OH-terminated α-cristobalite SiO2(101) with 4.9 single Si-OH groups per nm², band of the bend of OH bonded to Si (mixed with the Si-O stretch of OH bonded to Si; motion of the slab's own bonds; the lower in wavenumber of 2 such; one mode per cell) at the reacting site before the step O-SiMe3* + SiCl4 → O-SiCl3* + SiMe3Cl (earlier: SiMe3(NMe2) binds at O-H and loses NMe2 as HNMe2), cell covering 1.6 square nanometres by r2SCAN+rVV10 (remark: such values missed their lab check in r2SCAN+rVV10) => harmonic frequency 885 cm^-1